compound  symmetry  system  theory  remark  ³¹P isotropic hyperfine interaction a_iso [MHz]  ³¹P anisotropic hyperfine coupling constant b (A∥ = a + 2b) [MHz]
α-GaN  -  nearest-neighbor Mg_Ga–P_N pair, charge 0, spin 1/2, about C3v symmetry, nucleus: P with 3 Ga at 2.23 Å and 1 Mg at 2.49 Å, part of the defect and with the most spin  DFT-HSE06  the isotropic part lacks core polarization  156  216
zincblende GaP  -  nearest-neighbor Te_P–V_Ga pair, charge +1, spin 3/2, about C3v symmetry, nucleus: P with 4 Ga at 2.36 to 2.37 Å, 3.79 Å from the atom with the most spin, mean of 3 alike  DFT-HSE06  the ground state is unsure; the isotropic part lacks core polarization  14.8  6.36
zinc-blende InP  F-43m  In on P's site, charge +2, spin 1, about C3v symmetry, nucleus: P with 4 In at 2.52 to 2.57 Å, 4.3 Å from the atom with the most spin, mean of 6 alike  r2SCAN on HSE06 geometries  the ground state is unsure; the isotropic part lacks core polarization  29.9  11.1
zircon (ZrSiO4)  -  nearest-neighbor N_O–P_Si pair, charge -1, spin 1/2, about C1 symmetry, nucleus: P with 3 O at 1.55 to 1.57 Å and 1 N at 1.56 Å, part of the defect, 3.68 Å from the atom with the most spin  PBEsol on HSE06 geometries  this charge is never the stable one; the isotropic part lacks core polarization; in a test radical the isotropic part was over 25% off the all-electron value  3.15  2.41
hafnon (HfSiO4)  -  nearest-neighbor P_Si–Y_Hf pair, charge -1, spin 1/2, about C1 symmetry, nucleus: P with 4 O at 1.58 to 1.68 Å, part of the defect and with the most spin  DFT-HSE06  this charge is never the stable one; the isotropic part lacks core polarization  2857  134
alpha-quartz SiO2  -  nearest-neighbor P_Si–S_O pair, charge 0, spin 1/2, about C1 symmetry, nucleus: P with 3 O at 1.59 to 1.63 Å and 1 S at 2.23 Å, part of the defect and with the most spin  DFT-HSE06  this charge is never the stable one; the isotropic part lacks core polarization  2753  112
zincblende SiC  -  nearest-neighbor P_Si–V_C pair, 3C polytype, charge 0, spin 1/2, about Cs symmetry, nucleus: P with 3 C at 1.86 Å, part of the defect, 3.19 Å from the atom with the most spin  DFT-HSE06  the isotropic part lacks core polarization  7.07  4.05